DFT results

Formula  Symmetry  Case  Functional  Remark  Result
ordered MgSe0.5Te0.5  P3m1, No. 156  -1.5% (0001) biaxial strain  BLYP+D3(BJ)  -  energy relative to the unstrained cell 3.268 meV/atom; mean in-plane stress, positive in tension -1.249 GPa
In2Al2NP3  Amm2, No. 38  -4.5% (001) biaxial strain  HSE06 hybrid DFT  -  energy relative to the unstrained cell 32.77 meV/atom; mean in-plane stress, positive in tension -5.912 GPa
KTlS3  Cmc21  +2.25% shear strain between [001] and [010]  DFT-LDA  -  energy relative to the unstrained cell 0.454 meV/atom; shear stress 0.270 GPa
CuPb2As3  Cc, No. 9  +3% (010) biaxial strain  r2SCAN meta-GGA  doubtful  energy relative to the unstrained cell 14.43 meV/atom
GaAl3P3Sb  Cm, No. 8  -2% uniaxial strain parallel to [010]  PET-OMat-S (machine-learned potential)  -  energy relative to the unstrained cell 3.013 meV/atom; uniaxial stress, positive in tension -2.019 GPa
Ta2PtPd  Cmmm  +1.5% biaxial strain in the (001) plane, other dimensions held  HSEsol  doubtful  energy relative to the unstrained cell 13.59 meV/atom
SrCaAuSb  F-43m, No. 216  +1.5% uniaxial strain parallel to [100]  r2SCAN meta-GGA  -  energy relative to the unstrained cell 0.948 meV/atom; uniaxial stress, positive in tension 0.711 GPa
Sr4Sb2O  I4mm  +1.2% biaxial strain in the (001) plane  PET-OMat-S+D3(BJ) (machine-learned potential)  -  energy relative to the unstrained cell 2.346 meV/atom; mean in-plane stress, positive in tension 1.069 GPa